Simulation summary

Task: estimate the r2SCAN+rVV10 result for initially clean Si(111)-(2×2) adatom–rest-atom surface after adsorption of 5.2 H atoms per nm² (1.53 nm² supercell) (remark: a rebuilt layer, which a real surface needn't reach; from a provisional projection).
Answer: mean ICOHP of the intact back bonds to Si before the modification (surface Si bonded to 1 H of the added atoms) -5.12 eV and mean ICOHP of the intact back bonds to Si after the modification (surface Si bonded to 1 H of the added atoms) -5.43 eV

Q: What does scalar-relativistic r2SCAN give for an isolated He⁰–F⁰ atom pair (head-on impact, CM-frame energies, lowest electronic state obtained) (remark: not checked against measurements)?
A: The distance of closest approach (at 1 eV) is 1.372 Å, the distance of closest approach (at 3 eV) is 1.122 Å, the distance of closest approach (at 10 eV) is 0.832 Å, the distance of closest approach (at 30 eV) is 0.564 Å, the distance of closest approach (at 100 eV) is 0.3814 Å and the distance of closest approach (at 300 eV) is 0.2484 Å.

Q: What does rev-vdW-DF2 give for CNH<sub>2</sub>* dissociation to CNH* + H* over ε-TaN(10-11) with N termination?
A: The N-H distance in the transition state (breaking bond) is 1.35 Å, the magnitude of the transition state's imaginary frequency (rigid slab) is 1463 cm-1, the net Bader charge on the adsorbate in the transition state is -0.96 e and the zero-point correction to the forward barrier is -0.16 eV.

Task: estimate the r2SCAN on r2SCAN+rVV10 geometries result for a Cl atom (bonded to Zn; one of 2 alike) of gaseous zinc dichloride (ZnCl2) (free gas-phase molecule).
Answer: Bader charge of Cl (ground state) -0.53 e and Bader charge of Cl (with the core hole, counting its charge) 0.17 e

Task: estimate the PBEsol ΔSCF on r2SCAN+rVV10 geometries result for an O atom (in CH4GaO; bonded to H and Ga; accepting an H bond from O) of the adsorbed product of the step O-GaMe2* + H2O → O-GaMe(OH)* + CH4 (earlier: GaMe3 binds at O-H and loses Me as CH4) on (101) surface of α-cristobalite SiO<sub>2</sub> with a single-silanol density of 4.9 nm⁻² (adsorbed at a surface density of 0.61 × 10¹⁴ per cm²) (remark: not checked against measurements; the product may have lower forms).
Answer: core-level O 1s binding-energy shift (relative to O bonded to 2 H in gaseous H2O) -2.15 eV

Q: What does r²SCAN give for a Si dangling bond (backed by two Ge and one Si) with added Br near the interface of HfO2/SiO2 on Si0.75Ge0.25(001) strained to Si (0.6 Å into Si<sub>0.75</sub>Ge<sub>0.25</sub> from interface 4, bottom Si<sub>0.75</sub>Ge<sub>0.25</sub> (001) face / SiO<sub>2</sub>) (remark: one site in one model; shallow levels aren't counted; a lower structure may be missing)?
A: The stable charge across the gap of Si0.75Ge0.25 is 0.00 e.

Task: estimate the transition-state theory on rev-vdW-DF2//r2SCAN+rVV10 result for the reaction [C2H3O2]* + Ru(EtCp)2 → EtCp* + [C2H3O2]Ru(EtCp) (Ru(EtCp)2 = bis(ethylcyclopentadienyl)ruthenium) at a full inhibitor layer of acetic acid (bound by AcOH + OH* → C2H3O2* + H2O; 3.4 per nm²) on a-WO<sub>3</sub> with 4.1 OH/nm² (W native oxide model) (10 Pa gas pressure, 1.46 nm² cell) (remark: not checked against measurements; from a constrained structure, not a true saddle; one patch of a glass that a learned potential made; with estimated vibrations).
Answer: log10 of the rate constant of the reaction from the adsorbed state in s⁻¹ (250 °C) -15.5

Task: estimate the r²SCAN result for missing O atom near the interface of amorphous SiO<sub>2</sub> with amorphous InGaZnO<sub>4</sub> (at a depth of 1.3 Å in amorphous InGaZnO<sub>4</sub> from interface 1, with 1 Ga and 2 In nearest neighbors) (remark: one site in one model; shallow levels aren't counted; a lower structure may be missing).
Answer: stable charge across the gap of amorphous InGaZnO4 2 e